Computed values

compound & symmetry & case & functional & largest long-lived d-shell local moment in the paramagnetic state [μ_B] & max. d-shell μ$_{inst}$ [μ_B] \\
\hline
CrCu$_4$Se$_4$ & I-42m, no. 121 & W$_\text{Cr}$ center, 1 of 4 replaced & PBEsol+DMFT & 3.370 & 3.663 \\
AgAlO2 & P63/mmc & Ru substituting for Ag, 1 in 8 & PBEsol+DMFT & 2.942 & 3.083 \\
Br$_4$Cl$_2$K$_2$Nb(001) & C2/m, no. 12 & film thickness 11.8 Å & PBEsol+DMFT & 0.932 & 1.638 \\
Ba$_5$LiNb$_4$O$_{15}$ & R-3m, no. 166 & - & PBEsol+DMFT & 0.212 & 1.413 \\